With DFT (PBEsol), we obtain for MnP-type PdGe (010) (Pnma) (5.3 Å thick film) a density of states within about 0.4 eV of the Fermi level of 0.447 states/eV per atom. Calculations on a germanium-on-aluminum substitution (GeAl) (site 6 of 6) in TaNb3Al12 (Pmmm) (doped with 4.17% germanium) with DFT (PBE) yield a density of states within about 0.4 eV of the Fermi level of 0.187 states/eV per atom. Calculations on ScB12 (Fm-3m) with DFT (PBEsol) (remark: doubtful) yield a density of states within about 0.4 eV of the Fermi level of 0.080 states/eV per atom. Calculations on a tin-on-gallium substitution (SnGa) in GaSb (I-4m2) (doped with 6.25% tin) with PBE+D3 yield a density of states within about 0.4 eV of the Fermi level of 0.407 states/eV per atom. Calculations on FeCo2Pt (C2/m) with DFT (PBEsol) yield a density of states within about 0.4 eV of the Fermi level of 1.052 states/eV per atom, a spin polarisation near the Fermi level of -46.52 % and a largest spin moment on one atom of 2.513 μB. Calculations on a neutral C-on-N antisite in HfZrCN (P3m1) (36-atom cell) with DFT (PBEsol) yield a density of states within about 0.4 eV of the Fermi level of 0.324 states/eV per atom. With DFT (PBEsol), we obtain for an antimony-on-selenium substitution (SbSe) in a sheet of PtSe2 (doped with 12.5% antimony) a density of states within about 0.4 eV of the Fermi level of 0.391 states/eV per atom. With DFT (PBEsol), we obtain for MgScAg2 (P4/mmm) (remark: doubtful: the average over energy may be far from the value at the Fermi level itself, and can even change the other way) a density of states within about 0.4 eV of the Fermi level of 0.758 states/eV per atom. Calculations on a niobium-on-zirconium substitution (NbZr) in HfZr2AlC4 (Pmmm) (doped with 25% niobium) with DFT (PBEsol) yield a density of states within about 0.4 eV of the Fermi level of 0.287 states/eV per atom. With DFT (PBE), we obtain for La2Pd4Ga3Al3 (P6/mmm) a density of states within about 0.4 eV of the Fermi level of 0.422 states/eV per atom. With DFT (PBE), we obtain for a platinum-on-nickel substitution (PtNi) in RuNi (R-3m) (biaxial ε_∥ = -0.8% in (0001) ({111} in cubic indices), 12.5% Pt) a density of states within about 0.4 eV of the Fermi level of 1.293 states/eV per atom. Calculations on a neutral N-on-C antisite in TaWCN (Pmm2) (32-atom cell) with DFT (PBEsol) yield a density of states within about 0.4 eV of the Fermi level of 0.084 states/eV per atom.